Computed values

Q: What does HSE06 on r2SCAN geometries give for an O atom (bonded to 2 In, 1 Ga and 1 Zn; 3.01 Å from the defect) at an O vacancy holding two H (charge 0; as two H on metals; the missing O was bonded to 2 In and 1 Ga; nearest metals Ga at 1.9 Å, In at 2.0 Å, In at 2.5 Å, Zn at 3.1 Å and Ga at 3.4 Å) in amorphous InGaZnO4 (cooled at 3 K/ps) (remark: such values missed their lab check; a learned potential made the glass)?
A: The quadrupole coupling C_Q of ¹⁷O is 3.30 MHz.